Calculated properties

Calculations on Zn_Ru at the Σ5 (310)[001] STGB of CsCl-type RuAl (substituting on the most compressed Ru site, one solute atom per 0.84 nm²) with r2SCAN meta-GGA (remark: not checked against measurements) yield a segregation energy relative to a substitutional site in bulk RuAl (negative = favorable segregation) of 0.89 eV.